First-principles data

According to PW6B95-D3(BJ)//ωB97X-D3(BJ), the ligand-exchange pathway from MoO₂Br₂ + AlH(CH₃)₂ to MoH(O)₂Br + Al(CH₃)₂Br in the gas phase (remark: not checked against measurements) has a ΔHr(T = 298 K) of -34.3 kJ mol⁻¹.
At the r2SCAN meta-GGA level, Hg (space group Im-3m) (r2SCAN structure) (remark: the lattice has imaginary phonons at 295 K in one or more functionals) shows a ρ₀λ product (constant mean free path approximation) of 23.6 ×10⁻¹⁶ Ω m².
According to PBEsol on r²SCAN geometries, vacancy-mediated copper diffusion in iridium (space group Fm-3m) (on Ir's site, paired with a vacancy of Ir) (remark: not checked against measurements) has an activation energy for migration in three dimensions of 2.44 eV, a highest transition-state energy among the impurity hops, referenced to the ground-state impurity–vacancy complex of 0.90 eV and a vacancy–solute binding energy, positive for attraction of -0.04 eV.
According to rev-vdW-DF2, solid Co(iPr-amd)2 (molecular crystal, space group C2/c, 2 formula units per primitive cell, an ordered model of a disordered crystal) (remark: this method missed its lab check on differences between like compounds; melting and decomposition are ignored; this method overstates metal-organics' vapor pressures, on average over tenfold; this functional's sublimation energies depend on the pseudopotentials) has a base-10 logarithm of the vapor pressure in Pa at 25 °C of -1.2, a base-10 logarithm of the vapor pressure in Pa at 75 °C of 1.8, a base-10 logarithm of the vapor pressure in Pa at 125 °C of 4.0 and a sublimation temperature at 1 Torr vapor pressure of 355 K.